Relaxed structures from a DFT study of atomic Zn adsorbed on Mo(110) precovered with 14.3 Zn per nm²

They can include metastable forms and reference structures, such as a clean host or a free molecule. Learned potentials proposed many of the starting structures, and made any amorphous part.

A slab (Mo100Zn26), relaxed in rev-vdW-DF2 with the first 50 atoms held:
126
Lattice="13.6343 0 0 -4.5448 12.8545 0 0 0 25" pbc="T T F"
Mo 0 0 6
Mo 2.727 0 6
Mo 5.454 0 6
Mo 8.181 0 6
Mo 10.907 0 6
Mo -0.909 2.571 6
Mo 1.818 2.571 6
Mo 4.545 2.571 6
Mo 7.272 2.571 6
Mo 9.998 2.571 6
Mo -1.818 5.142 6
Mo 0.909 5.142 6
Mo 3.636 5.142 6
Mo 6.363 5.142 6
Mo 9.089 5.142 6
Mo -2.727 7.713 6
Mo 0 7.713 6
Mo 2.727 7.713 6
Mo 5.454 7.713 6
Mo 8.181 7.713 6
Mo -3.636 10.284 6
Mo -0.909 10.284 6
Mo 1.818 10.284 6
Mo 4.545 10.284 6
Mo 7.272 10.284 6
Mo 0.909 1.286 8.226
Mo 3.636 1.286 8.226
Mo 6.363 1.286 8.226
Mo 9.089 1.286 8.226
Mo 11.816 1.286 8.226
Mo 0 3.856 8.226
Mo 2.727 3.856 8.226
Mo 5.454 3.856 8.226
Mo 8.181 3.856 8.226
Mo 10.907 3.856 8.226
Mo -0.909 6.427 8.226
Mo 1.818 6.427 8.226
Mo 4.545 6.427 8.226
Mo 7.272 6.427 8.226
Mo 9.999 6.427 8.226
Mo -1.818 8.998 8.226
Mo 0.909 8.998 8.226
Mo 3.636 8.998 8.226
Mo 6.363 8.998 8.226
Mo 9.089 8.998 8.226
Mo -2.727 11.569 8.226
Mo 0 11.569 8.226
Mo 2.727 11.569 8.226
Mo 5.454 11.569 8.226
Mo 8.181 11.569 8.226
Mo 7.269 2.568 10.444
Mo 10.003 2.57 10.45
Mo 6.36 5.145 10.45
Mo 0.002 7.709 10.45
Mo -0.907 10.287 10.444
Mo 9.994 10.285 10.45
Mo 2.726 0.002 10.452
Mo 5.454 0 10.454
Mo 13.63 0.001 10.455
Mo 1.814 2.574 10.453
Mo 4.543 2.571 10.452
Mo 12.721 2.574 10.456
Mo 0.904 5.144 10.456
Mo 3.633 5.145 10.455
Mo 9.089 5.141 10.451
Mo 11.812 5.145 10.461
Mo -2.726 7.714 10.451
Mo 2.73 7.709 10.455
Mo 5.458 7.71 10.456
Mo 8.185 7.71 10.461
Mo 1.819 10.283 10.452
Mo 4.548 10.281 10.453
Mo 7.276 10.28 10.456
Mo 3.637 12.853 10.452
Mo 6.367 12.853 10.455
Mo 0.909 1.289 12.632
Mo 3.636 1.285 12.64
Mo 6.361 1.284 12.634
Mo 9.087 1.276 12.621
Mo 11.815 1.287 12.648
Mo 8.168 3.84 12.597
Mo -0.003 3.859 12.633
Mo 2.724 3.855 12.632
Mo 5.445 3.852 12.621
Mo 1.816 6.428 12.648
Mo 4.546 6.427 12.648
Mo -1.806 9.015 12.597
Mo 0.917 9.004 12.621
Mo 3.638 9 12.632
Mo 6.365 8.997 12.632
Mo -2.725 11.579 12.621
Mo 0.001 11.572 12.634
Mo 2.725 11.57 12.641
Mo 5.453 11.567 12.632
Mo 8.181 11.568 12.648
Mo 10.902 3.864 12.656
Mo -0.917 6.431 12.656
Mo 7.279 6.425 12.655
Mo 9.998 6.428 12.673
Mo 9.094 8.992 12.655
Zn -0.007 0.043 14.831
Zn 5.452 0.001 14.822
Zn 8.184 0.015 14.825
Zn 10.024 2.488 14.826
Zn -0.89 2.596 14.83
Zn 1.834 2.56 14.826
Zn 4.554 2.579 14.825
Zn 7.277 2.58 14.817
Zn 8.956 4.95 14.83
Zn 0.892 5.115 14.83
Zn 3.593 5.134 14.831
Zn 6.276 5.141 14.827
Zn 0.087 7.716 14.826
Zn 2.767 7.721 14.831
Zn 5.467 7.741 14.829
Zn -2.591 7.902 14.829
Zn -0.916 10.276 14.817
Zn 1.805 10.276 14.825
Zn 4.524 10.298 14.826
Zn 7.249 10.262 14.83
Zn -3.664 10.365 14.827
Zn -1.823 12.843 14.826
Zn 6.368 12.814 14.831
Zn 11.778 5.169 14.857
Zn 8.211 7.691 14.855
Zn 9.982 6.439 16.563

A slab (Mo100Zn26), relaxed in rev-vdW-DF2 with the first 50 atoms held:
126
Lattice="13.6343 0 0 -4.5448 12.8545 0 0 0 25" pbc="T T F"
Mo 0 0 6
Mo 2.727 0 6
Mo 5.454 0 6
Mo 8.181 0 6
Mo 10.907 0 6
Mo -0.909 2.571 6
Mo 1.818 2.571 6
Mo 4.545 2.571 6
Mo 7.272 2.571 6
Mo 9.998 2.571 6
Mo -1.818 5.142 6
Mo 0.909 5.142 6
Mo 3.636 5.142 6
Mo 6.363 5.142 6
Mo 9.089 5.142 6
Mo -2.727 7.713 6
Mo 0 7.713 6
Mo 2.727 7.713 6
Mo 5.454 7.713 6
Mo 8.181 7.713 6
Mo -3.636 10.284 6
Mo -0.909 10.284 6
Mo 1.818 10.284 6
Mo 4.545 10.284 6
Mo 7.272 10.284 6
Mo 0.909 1.286 8.226
Mo 3.636 1.286 8.226
Mo 6.363 1.286 8.226
Mo 9.089 1.286 8.226
Mo 11.816 1.286 8.226
Mo 0 3.856 8.226
Mo 2.727 3.856 8.226
Mo 5.454 3.856 8.226
Mo 8.181 3.856 8.226
Mo 10.907 3.856 8.226
Mo -0.909 6.427 8.226
Mo 1.818 6.427 8.226
Mo 4.545 6.427 8.226
Mo 7.272 6.427 8.226
Mo 9.999 6.427 8.226
Mo -1.818 8.998 8.226
Mo 0.909 8.998 8.226
Mo 3.636 8.998 8.226
Mo 6.363 8.998 8.226
Mo 9.089 8.998 8.226
Mo -2.727 11.569 8.226
Mo 0 11.569 8.226
Mo 2.727 11.569 8.226
Mo 5.454 11.569 8.226
Mo 8.181 11.569 8.226
Mo 8.177 0.002 10.449
Mo 10.91 0.004 10.445
Mo 0.906 5.138 10.445
Mo 3.64 5.14 10.449
Mo -0.003 7.716 10.449
Mo 2.725 7.711 10.45
Mo 4.546 10.285 10.449
Mo 7.274 10.28 10.449
Mo 0.002 -0.001 10.452
Mo -0.909 2.571 10.454
Mo 1.819 2.569 10.452
Mo 4.548 2.569 10.454
Mo 7.268 2.572 10.454
Mo 9.997 2.573 10.452
Mo 6.358 5.145 10.455
Mo 9.086 5.144 10.453
Mo 11.814 5.142 10.452
Mo 5.449 7.716 10.461
Mo 8.176 7.716 10.455
Mo 10.904 7.716 10.454
Mo -3.633 10.28 10.454
Mo -0.905 10.281 10.455
Mo 1.823 10.28 10.46
Mo -1.814 12.852 10.453
Mo 0.913 12.851 10.455
Mo 0.907 1.286 12.64
Mo 3.635 1.282 12.631
Mo 6.363 1.284 12.646
Mo 9.091 1.294 12.621
Mo 11.818 1.288 12.633
Mo 2.725 3.845 12.62
Mo -0.002 3.854 12.633
Mo 5.453 3.857 12.646
Mo 8.181 3.859 12.631
Mo 10.908 3.855 12.639
Mo -0.918 6.422 12.621
Mo 1.806 6.41 12.595
Mo 7.268 6.429 12.632
Mo 9.995 6.426 12.631
Mo -1.817 8.998 12.646
Mo 9.088 8.998 12.646
Mo -2.724 11.57 12.631
Mo 0.003 11.566 12.631
Mo 5.466 11.586 12.595
Mo 8.189 11.573 12.62
Mo 4.539 6.433 12.655
Mo 0.916 8.994 12.655
Mo 3.635 8.999 12.67
Mo 6.354 9.001 12.655
Mo 2.732 11.562 12.655
Zn 2.705 0.014 14.825
Zn 8.15 0.085 14.827
Zn 4.546 2.532 14.83
Zn 1.817 2.586 14.824
Zn 7.261 2.616 14.83
Zn 9.989 2.562 14.824
Zn 12.721 2.574 14.821
Zn 3.657 5.063 14.826
Zn 9.101 5.133 14.825
Zn -1.813 5.152 14.825
Zn 0.91 5.153 14.816
Zn 6.377 5.168 14.828
Zn 2.589 7.527 14.827
Zn -0.091 7.712 14.826
Zn 8.159 7.69 14.828
Zn 10.861 7.707 14.83
Zn -3.598 10.294 14.83
Zn -0.898 10.312 14.827
Zn 7.354 10.289 14.826
Zn 4.675 10.476 14.828
Zn 0.885 12.833 14.827
Zn 6.352 12.849 14.816
Zn 9.074 12.849 14.824
Zn 5.414 7.739 14.854
Zn 1.847 10.262 14.853
Zn 3.628 9.002 16.565

A slab (Mo100Zn26), relaxed in rev-vdW-DF2 with the first 50 atoms held:
126
Lattice="13.6343 0 0 -4.5448 12.8545 0 0 0 25" pbc="T T F"
Mo 0 0 6
Mo 2.727 0 6
Mo 5.454 0 6
Mo 8.181 0 6
Mo 10.907 0 6
Mo -0.909 2.571 6
Mo 1.818 2.571 6
Mo 4.545 2.571 6
Mo 7.272 2.571 6
Mo 9.998 2.571 6
Mo -1.818 5.142 6
Mo 0.909 5.142 6
Mo 3.636 5.142 6
Mo 6.363 5.142 6
Mo 9.089 5.142 6
Mo -2.727 7.713 6
Mo 0 7.713 6
Mo 2.727 7.713 6
Mo 5.454 7.713 6
Mo 8.181 7.713 6
Mo -3.636 10.284 6
Mo -0.909 10.284 6
Mo 1.818 10.284 6
Mo 4.545 10.284 6
Mo 7.272 10.284 6
Mo 0.909 1.286 8.226
Mo 3.636 1.286 8.226
Mo 6.363 1.286 8.226
Mo 9.089 1.286 8.226
Mo 11.816 1.286 8.226
Mo 0 3.856 8.226
Mo 2.727 3.856 8.226
Mo 5.454 3.856 8.226
Mo 8.181 3.856 8.226
Mo 10.907 3.856 8.226
Mo -0.909 6.427 8.226
Mo 1.818 6.427 8.226
Mo 4.545 6.427 8.226
Mo 7.272 6.427 8.226
Mo 9.999 6.427 8.226
Mo -1.818 8.998 8.226
Mo 0.909 8.998 8.226
Mo 3.636 8.998 8.226
Mo 6.363 8.998 8.226
Mo 9.089 8.998 8.226
Mo -2.727 11.569 8.226
Mo 0 11.569 8.226
Mo 2.727 11.569 8.226
Mo 5.454 11.569 8.226
Mo 8.181 11.569 8.226
Mo 10.905 0.003 10.449
Mo 1.819 2.572 10.45
Mo 4.548 2.568 10.45
Mo 0.905 5.143 10.449
Mo 3.638 5.146 10.445
Mo -3.632 10.282 10.45
Mo 7.269 10.28 10.445
Mo -4.546 12.853 10.45
Mo 2.722 0.004 10.461
Mo 5.449 0.003 10.455
Mo 8.178 0.003 10.454
Mo -0.904 2.568 10.461
Mo 7.274 2.568 10.455
Mo 10.003 2.568 10.455
Mo -1.814 5.138 10.455
Mo 6.365 5.141 10.452
Mo 9.093 5.139 10.453
Mo -2.723 7.711 10.454
Mo -0.004 7.714 10.454
Mo 2.726 7.715 10.452
Mo 5.454 7.713 10.454
Mo 8.182 7.711 10.452
Mo -0.913 10.287 10.455
Mo 1.814 10.286 10.453
Mo 4.543 10.284 10.452
Mo 6.361 1.286 12.647
Mo 9.091 1.286 12.647
Mo 2.739 3.874 12.595
Mo 5.463 3.862 12.621
Mo 8.183 3.858 12.631
Mo 10.91 3.854 12.631
Mo -0.909 6.426 12.647
Mo 1.82 6.438 12.62
Mo 4.546 6.43 12.633
Mo 7.271 6.428 12.64
Mo 9.998 6.424 12.631
Mo -1.818 9 12.647
Mo 0.909 9.002 12.631
Mo 3.637 8.998 12.64
Mo 6.361 8.996 12.633
Mo 9.088 8.988 12.62
Mo -0.003 11.572 12.631
Mo 2.724 11.568 12.631
Mo 5.445 11.564 12.62
Mo 8.168 11.552 12.595
Mo 0.909 1.286 12.671
Mo 3.628 1.289 12.655
Mo 11.824 1.282 12.655
Mo 0.005 3.85 12.655
Mo -2.732 11.576 12.655
Zn 4.633 2.573 14.826
Zn 7.316 2.578 14.83
Zn 10.018 2.595 14.828
Zn 1.954 2.76 14.828
Zn 3.633 5.132 14.815
Zn 6.356 5.133 14.825
Zn 11.801 5.116 14.828
Zn 0.886 5.223 14.826
Zn 9.076 5.151 14.825
Zn 2.725 7.7 14.825
Zn 5.456 7.712 14.821
Zn 8.187 7.723 14.825
Zn 10.916 7.669 14.83
Zn -0.004 7.753 14.83
Zn 10.026 10.2 14.826
Zn -0.888 10.307 14.828
Zn 1.836 10.271 14.826
Zn 4.557 10.29 14.825
Zn 7.279 10.29 14.815
Zn 8.957 12.663 14.828
Zn 0.894 12.828 14.828
Zn 3.596 12.845 14.83
Zn 6.279 12.849 14.826
Zn 2.692 0.024 14.854
Zn -0.87 2.544 14.854
Zn 0.91 1.285 16.568

A slab (Mo100Zn25), relaxed in rev-vdW-DF2 with the first 50 atoms held:
125
Lattice="13.6343 0 0 -4.5448 12.8545 0 0 0 25" pbc="T T F"
Mo 0 0 6
Mo 2.727 0 6
Mo 5.454 0 6
Mo 8.181 0 6
Mo 10.907 0 6
Mo -0.909 2.571 6
Mo 1.818 2.571 6
Mo 4.545 2.571 6
Mo 7.272 2.571 6
Mo 9.998 2.571 6
Mo -1.818 5.142 6
Mo 0.909 5.142 6
Mo 3.636 5.142 6
Mo 6.363 5.142 6
Mo 9.089 5.142 6
Mo -2.727 7.713 6
Mo 0 7.713 6
Mo 2.727 7.713 6
Mo 5.454 7.713 6
Mo 8.181 7.713 6
Mo -3.636 10.284 6
Mo -0.909 10.284 6
Mo 1.818 10.284 6
Mo 4.545 10.284 6
Mo 7.272 10.284 6
Mo 0.909 1.286 8.226
Mo 3.636 1.286 8.226
Mo 6.363 1.286 8.226
Mo 9.089 1.286 8.226
Mo 11.816 1.286 8.226
Mo 0 3.856 8.226
Mo 2.727 3.856 8.226
Mo 5.454 3.856 8.226
Mo 8.181 3.856 8.226
Mo 10.907 3.856 8.226
Mo -0.909 6.427 8.226
Mo 1.818 6.427 8.226
Mo 4.545 6.427 8.226
Mo 7.272 6.427 8.226
Mo 9.999 6.427 8.226
Mo -1.818 8.998 8.226
Mo 0.909 8.998 8.226
Mo 3.636 8.998 8.226
Mo 6.363 8.998 8.226
Mo 9.089 8.998 8.226
Mo -2.727 11.569 8.226
Mo 0 11.569 8.226
Mo 2.727 11.569 8.226
Mo 5.454 11.569 8.226
Mo 8.181 11.569 8.226
Mo 0 0 10.454
Mo 2.727 0 10.454
Mo 5.454 0 10.454
Mo 8.181 0 10.454
Mo 10.907 0 10.454
Mo -0.909 2.571 10.454
Mo 1.818 2.571 10.454
Mo 4.545 2.571 10.454
Mo 7.272 2.571 10.454
Mo 9.999 2.571 10.454
Mo -1.818 5.142 10.454
Mo 0.909 5.142 10.454
Mo 3.636 5.142 10.454
Mo 6.363 5.142 10.454
Mo 9.089 5.142 10.454
Mo -2.727 7.713 10.454
Mo 0 7.713 10.454
Mo 2.727 7.713 10.454
Mo 5.454 7.713 10.454
Mo 8.181 7.713 10.454
Mo -3.636 10.284 10.454
Mo -0.909 10.284 10.454
Mo 1.818 10.284 10.454
Mo 4.545 10.284 10.454
Mo 7.272 10.284 10.454
Mo 0.909 1.286 12.636
Mo 3.636 1.286 12.636
Mo 6.363 1.286 12.636
Mo 9.089 1.286 12.636
Mo 11.816 1.286 12.636
Mo 0 3.857 12.636
Mo 2.727 3.857 12.635
Mo 5.454 3.856 12.636
Mo 8.18 3.857 12.635
Mo 10.907 3.857 12.636
Mo -0.909 6.428 12.636
Mo 1.818 6.428 12.635
Mo 4.545 6.427 12.636
Mo 7.271 6.428 12.636
Mo 9.998 6.428 12.635
Mo -1.818 8.998 12.636
Mo 0.909 8.998 12.635
Mo 3.636 8.998 12.636
Mo 6.363 8.999 12.635
Mo 9.09 8.998 12.635
Mo -2.727 11.569 12.635
Mo 0 11.569 12.636
Mo 2.727 11.569 12.636
Mo 5.453 11.569 12.635
Mo 8.181 11.569 12.635
Zn 2.728 -0.001 14.824
Zn -0.906 2.569 14.825
Zn 1.821 2.57 14.822
Zn 4.547 2.569 14.824
Zn 7.274 2.57 14.823
Zn 10.001 2.569 14.822
Zn -1.815 5.14 14.822
Zn 0.911 5.141 14.823
Zn 3.638 5.14 14.822
Zn 6.365 5.141 14.823
Zn 9.092 5.14 14.823
Zn -2.725 7.712 14.823
Zn 0.002 7.711 14.823
Zn 2.729 7.711 14.823
Zn 5.456 7.712 14.823
Zn 8.183 7.712 14.823
Zn -3.633 10.282 14.823
Zn -0.907 10.283 14.823
Zn 1.82 10.282 14.823
Zn 4.547 10.283 14.823
Zn 7.274 10.283 14.822
Zn -4.543 12.853 14.822
Zn 0.911 12.853 14.823
Zn 3.638 12.853 14.823
Zn 6.364 12.853 14.823
